Calculated properties

* 2H-WS2 (P63/mmc) with V on 3.12% of the W sites (5.7×10²⁰ cm⁻³), bulk layered crystal, periodic array of neutral dopants, at the undoped r2SCAN+rVV10 lattice, no spin-orbit coupling: TASK on r2SCAN+rVV10 geometries (remark: not checked against measurements) mean height above the valence-band top of the V d level resonant with the conduction band 1.83 eV, E_min − E_VBM for the V d level in the conduction band 1.60 eV, upper edge of the V d level in the conduction band relative to the VBM 1.94 eV, electron occupancy of the resonant V d level in the CB 0.0 %, fraction of the conduction-band V d level localized on V 32 %